Calculated properties

Task: estimate the PET-OMat-S (machine-learned potential) result for Ti2Fe (I4/mmm) (remark: without LO-TO splitting).
Answer: top optical phonon 348 cm-1

Q: What does r²SCAN give for Y6As2SbBi3 (C2/m) (external pressure of 3 GPa)?
A: The volume is 28 Å³/atom.

Task: estimate the LDA result for AuSc2 (I4/mmm).
Answer: reflectance at 589 nm 53.39 %, refractive index at 589 nm 1.941, extinction coefficient at 589 nm 2.830, refractive index at 193 nm 1.230 and extinction coefficient at 193 nm 2.474

Task: estimate the GGA-PBEsol result for ordered Sn0.75Si0.25O2 (C222).
Answer: static permittivity 11